Simulation summary

| Crystal | Symmetry | System | Theory | Remark | Result |
|---|---|---|---|---|---|
| Pt₂Cu | - | (0001)-cut slab, film thickness ~13 Å | MS0 | - | calculated band gap Eg 0.00 eV |
| AuCu₅Sn₃Bi₃ | P3m1 | neutral missing tin atom (site 2 of 3), supercell size: 36 atoms | r²SCAN | - | average outward displacement of the defect's nearest neighbors 0.022 Å; maximum atomic displacement in the host lattice 0.084 Å |
| ordered In₀.₂₅Al₀.₇₅Sb(010) surface | Cm | 4.4 Å slab | HSE12 | - | calculated minimum vertical band gap 2.289 eV |
| La₂Ir₄GeAs₃ | P4̄m2 | neutral arsenic self-interstitial, supercell size: 30 atoms | r²SCAN | - | maximum atomic displacement in the host lattice 0.490 Å |
| ordered In₀.₂Ga₀.₈N | Cm | neutral missing gallium atom (site 3 of 4), pure-element reservoirs, 30-atom supercell | LDA | doubtful: it includes the strain energy of another functional's geometry | E_form 7.67 eV |
| monoclinic nickel(II) tungstate | - | chlorine replacing oxygen (next to 1 Ni and 2 W), 1-in-16 replacement | r²SCAN | not the ground state | M_tot per cell 7 μ_B; largest single-site spin moment (m_max) 1.616 μ_B |
| MoCr | Pm3̄m | - | HSE06 | - | calculated band gap Eg 0.00 eV |
| Mg₂AuAg(110) surface | Fm3̄m | 9.2 Å slab | r²SCAN+SOC | - | N(E) within ~0.2 eV of EF 0.319 states/eV per atom |